Compound & Case & Theory & Remark & Isotropic component of the ⁶⁹Ga hyperfine coupling tensor [MHz] & Smallest-magnitude principal value of the ⁶⁹Ga hyperfine tensor [MHz] & ⁶⁹Ga hyperfine tensor eigenvalue of second-largest magnitude [MHz] & ⁶⁹Ga hyperfine tensor eigenvalue of greatest magnitude [MHz] \\
\hline
amorphous InGaO_x (In/Ga = 1/5) & Ga atom (neighbours O at 1.83, 1.86, 2.02 and 2.10 Å; nearest metal Ga at 2.97 Å; 3.67 Å from the defect) at an O vacancy (charge +1; the missing O was bonded to 3 Ga; nearest metals Ga at 1.8 Å, Ga at 1.8 Å, Ga at 2.0 Å, Ga at 3.3 Å and Ga at 3.5 Å) & DFT (r2SCAN) & not checked against measurements; a learned potential made the glass; this method's Ga and In couplings were 30 to 70% too small in two measured radicals; the isotropic part lacks core polarization; this form is never the stable one in HSE06 & 202 & 197 & 197 & 212 \\
amorphous indium gallium zinc oxide with an atomic ratio of In:Ga:Zn = 2:3:1 & Ga atom (neighbours O at 1.82, 1.84 and 1.85 Å; nearest metal In at 2.96 Å; 2.19 Å from the defect) at an O vacancy holding one H (charge 0; as H on metal; the missing O was bonded to 2 In and 2 Ga; nearest metals In at 1.7 Å, Zn at 1.8 Å, Ga at 2.2 Å, Ga at 3.2 Å and Ga at 3.6 Å) & HSE06 on r²SCAN geometries & not checked against measurements; a learned potential made the glass; it may ionize in a larger cell; this method's Ga and In couplings were 30 to 70% too small in two measured radicals; the isotropic part lacks core polarization; this form is never the stable one in HSE06 & 623 & 576 & 583 & 709 \\
amorphous Ga2O3 & Ga atom (neighbours O at 1.82, 1.86, 1.86 and 1.87 Å; nearest metal Ga at 3.11 Å; 4.95 Å from the defect) at an O vacancy holding one H (charge 0; as H on metal; the missing O was bonded to 3 Ga; nearest metals Ga at 1.1 Å, Ga at 1.8 Å, Ga at 3.0 Å, Ga at 3.5 Å and Ga at 3.7 Å) & DFT (r2SCAN) & not checked against measurements; a learned potential made the glass; this method's Ga and In couplings were 30 to 70% too small in two measured radicals; the isotropic part lacks core polarization; this form is never the stable one in HSE06 & 13.3 & 12.7 & 12.8 & 14.4 \\
amorphous GaZnO_x (Ga/Zn = 1/1) & Ga atom (neighbours O at 1.83, 1.91, 1.92 and 1.95 Å; nearest metal Zn at 2.78 Å; 1.81 Å from the defect) at an O vacancy (charge +1; the missing O was bonded to 2 Ga and 2 Zn; nearest metals Ga at 1.8 Å, Ga at 1.8 Å, Zn at 2.3 Å, Zn at 2.4 Å and Zn at 3.5 Å) & LAK on r²SCAN geometries & not checked against measurements; a learned potential made the glass; the isotropic part lacks core polarization; this form is never the stable one in HSE06 & 157 & 144 & 147 & 180 \\
amorphous In-Ga-Zn oxide (In:Ga:Zn = 1:1:2) & Ga atom (neighbours O at 1.84, 1.85 and 1.93 Å; nearest metal Ga at 2.99 Å; 1.6 Å from the defect) with the most spin in its sphere at an O vacancy (charge +1; the missing O was bonded to 1 In, 1 Ga and 1 Zn; nearest metals Ga at 1.6 Å, In at 2.0 Å, Zn at 2.4 Å, Zn at 3.2 Å and Zn at 3.3 Å) & LAK on r²SCAN geometries & not checked against measurements; a learned potential made the glass; the isotropic part lacks core polarization; this form is never the stable one in HSE06 & 1923 & 1851 & 1855 & 2062 \\
amorphous Ga-Zn oxide (Ga:Zn = 5:1) & Ga atom (neighbours O at 1.83, 1.87, 1.90 and 1.91 Å; nearest metal Ga at 2.91 Å; 1.85 Å from the defect) at an O vacancy (charge +1; the missing O was bonded to 3 Ga; nearest metals Ga at 1.7 Å, Ga at 1.9 Å, Ga at 2.1 Å, Ga at 2.8 Å and Zn at 3.1 Å) & HSE06 on r²SCAN geometries & not checked against measurements; a learned potential made the glass; this method's Ga and In couplings were 30 to 70% too small in two measured radicals; the isotropic part lacks core polarization; this form is never the stable one in HSE06 & 208 & 186 & 189 & 248 \\
amorphous indium gallium zinc oxide with an atomic ratio of In:Ga:Zn = 2:1:3 & Ga atom (neighbours O at 1.81, 1.86, 2.09 and 2.10 Å; nearest metal Zn at 2.92 Å; 1.85 Å from the defect) with the most spin in its sphere at an O vacancy (charge +1; the missing O was bonded to 2 In, 1 Ga and 1 Zn; nearest metals Ga at 1.8 Å, In at 2.3 Å, In at 2.4 Å, Zn at 2.5 Å and Ga at 3.2 Å) & HSE06 on r²SCAN geometries & not checked against measurements; a learned potential made the glass; it may ionize in a larger cell; this method's Ga and In couplings were 30 to 70% too small in two measured radicals; the isotropic part lacks core polarization; this form is never the stable one in HSE06 & 1087 & 1048 & 1051 & 1163 \\
amorphous indium gallium zinc oxide with an atomic ratio of In:Ga:Zn = 1:2:1 & Ga atom (neighbours O at 1.83, 1.86 and 1.86 Å; nearest metal In at 2.98 Å; 1.68 Å from the defect) at an O vacancy (charge +1; the missing O was bonded to 1 In and 2 Ga; nearest metals Ga at 1.7 Å, In at 1.8 Å, Ga at 2.8 Å, Zn at 3.3 Å and Ga at 3.4 Å) & LAK on r²SCAN geometries & not checked against measurements; a learned potential made the glass; the isotropic part lacks core polarization; this form is never the stable one in HSE06 & 1193 & 1132 & 1134 & 1313 \\
a-InGaZnO4 model prepared by cooling at 3 K/ps & Ga atom (neighbours O at 1.80, 1.82, 1.84 and 1.93 Å; nearest metal In at 2.98 Å; 2.61 Å from the defect) at interstitial H (charge 0; as H on metal; nearest metals Zn at 1.8 Å, Ga at 2.1 Å, Ga at 2.4 Å, Ga at 2.6 Å and Ga at 3.3 Å) & HSE06 on r²SCAN geometries & a learned potential made the glass; the structure isn't a minimum in HSE06; this method's Ga and In couplings were 30 to 70% too small in two measured radicals; the isotropic part lacks core polarization; this form is never the stable one in HSE06 & -22.8 & -22.1 & -22.8 & -23.5 \\
amorphous indium gallium zinc oxide with an atomic ratio of In:Ga:Zn = 1:3:2 & Ga atom (neighbours O at 1.83, 1.85 and 1.86 Å; nearest metal Ga at 3.02 Å; 1.81 Å from the defect) at an O vacancy (charge +1; the missing O was bonded to 2 Ga and 1 Zn; nearest metals Ga at 1.8 Å, Ga at 1.9 Å, Zn at 2.7 Å, Ga at 3.5 Å and Zn at 3.6 Å) & LAK on r²SCAN geometries & not checked against measurements; a learned potential made the glass; the isotropic part lacks core polarization; this form is never the stable one in HSE06 & 798 & 743 & 745 & 908 \\
amorphous In-Ga-Zn oxide (In:Ga:Zn = 5:1:6) & Ga atom (neighbours O at 1.80, 1.85, 1.91 and 1.93 Å; nearest metal In at 3.02 Å; 1.91 Å from the defect) at an O vacancy (charge +1; the missing O was bonded to 1 In, 1 Ga and 2 Zn; nearest metals Ga at 1.9 Å, In at 2.0 Å, Zn at 2.0 Å, Zn at 2.8 Å and Zn at 2.9 Å) & HSE06 on r²SCAN geometries & not checked against measurements; a learned potential made the glass; it may ionize in a larger cell; this method's Ga and In couplings were 30 to 70% too small in two measured radicals; the isotropic part lacks core polarization; this form is never the stable one in HSE06 & 132 & 116 & 118 & 161 \\
amorphous In-Ga oxide (In:Ga = 1:2) & Ga atom (neighbours O at 1.80, 1.82, 1.91 and 2.06 Å; H at 1.94 Å; nearest metal Ga at 2.85 Å; 1.85 Å from the defect) at an O vacancy holding two H (charge +1; as H2; the missing O was bonded to 4 Ga; nearest metals Ga at 1.9 Å, Ga at 2.2 Å, Ga at 2.3 Å, Ga at 2.3 Å and Ga at 3.3 Å) & LAK on r²SCAN geometries & not checked against measurements; a learned potential made the glass; the isotropic part lacks core polarization; this form is never the stable one in HSE06 & 149 & 131 & 131 & 186 \\
amorphous indium gallium zinc oxide with an atomic ratio of In:Ga:Zn = 1:3:6 & Ga atom (neighbours O at 1.82, 1.84 and 1.88 Å; nearest metal Ga at 2.72 Å; 2.82 Å from the defect) with the most spin in its sphere at an O vacancy holding one H (charge 0; as H on metal; the missing O was bonded to 1 Ga and 3 Zn; nearest metals Ga at 1.8 Å, Zn at 1.9 Å, Zn at 2.4 Å, Zn at 2.7 Å and Ga at 2.9 Å) & HSE06 on r²SCAN geometries & not checked against measurements; a learned potential made the glass; it may ionize in a larger cell; this method's Ga and In couplings were 30 to 70% too small in two measured radicals; the isotropic part lacks core polarization; this form is never the stable one in HSE06 & 1377 & 1324 & 1329 & 1478 \\
amorphous GaZnO_x (Ga/Zn = 2/1) & Ga atom (neighbours O at 1.81, 1.82, 1.85 and 1.91 Å; nearest metal Zn at 3.08 Å; 3.66 Å from the defect) at an O vacancy (charge +1; the missing O was bonded to 1 Ga and 2 Zn; nearest metals Zn at 1.5 Å, Ga at 2.0 Å, Zn at 2.8 Å, Ga at 3.0 Å and Zn at 3.1 Å) & LAK on r²SCAN geometries & not checked against measurements; a learned potential made the glass; the isotropic part lacks core polarization; this form is never the stable one in HSE06 & 42.3 & 39.7 & 40.1 & 47.1 \\
amorphous GaZnO_x (Ga/Zn = 1/5) & Ga atom (neighbours O at 1.82, 1.84 and 1.84 Å; nearest metal Zn at 2.88 Å; 1.71 Å from the defect) with the most spin in its sphere at an O vacancy (charge +1; the missing O was bonded to 1 Ga and 3 Zn; nearest metals Ga at 1.7 Å, Zn at 1.9 Å, Zn at 2.2 Å, Zn at 2.7 Å and Zn at 3.3 Å) & LAK on r²SCAN geometries & not checked against measurements; a learned potential made the glass; the structure isn't a minimum in HSE06; the isotropic part lacks core polarization; this form is never the stable one in HSE06 & 445 & 394 & 397 & 545 \\